- InGaZnO4 (amorphous, quench rate = 3 K/ps), O atom (bonded to 2 Ga and 1 Zn at 1.84 to 2.04 Å), defect-free, quenched sample 4: LAK on r2SCAN geometries (remark: such values missed their lab check; a learned potential made the glass) ¹⁷O C_Q 4.82 MHz